Task: estimate the r2SCAN+rVV10 result for a neutral Mo-on-W antisite (site 2 of 4) in W4MoS7Se3 (Cm) (30-atom cell).
Answer: mean radial displacement of the defect's first coordination shell (positive outward) 0.001 Å and maximum host-atom displacement 0.010 Å

Task: estimate the r2SCAN meta-GGA result for neutral antisite hafnium on the titanium sublattice (Hf_Ti) in Hf₃Sb₃Ti₂ (P6₃/mcm) (32-atom cell).
Answer: mean radial displacement of the defect's first coordination shell (positive outward) 0.043 Å and maximum host-atom displacement 0.045 Å

Task: estimate the r2SCAN meta-GGA result for neutral antisite zirconium on the germanium sublattice (Zr_Ge) (9-fold site) in Ge₄Rh₆Zr (P6̄m2) (33-atom cell).
Answer: mean radial displacement of the defect's first coordination shell (positive outward) 0.076 Å and maximum host-atom displacement 0.176 Å

Task: estimate the r2SCAN meta-GGA result for neutral antisite hafnium on the molybdenum sublattice (Hf_Mo) in Hf₄MoPd₃ (P4/mmm) (32-atom cell).
Answer: mean radial displacement of the defect's first coordination shell (positive outward) 0.089 Å and maximum host-atom displacement 0.198 Å